First-principles data

| compound | space group | case | theory | computed band gap [eV] |
|---|---|---|---|---|
| InGa₂AlAs₄ | #5 | - | HSE06 | 1.39 |
| Ca₂Pd₄InSn(101̄0) | #164 | 11.8 Å film | HSE06 | 0.00 |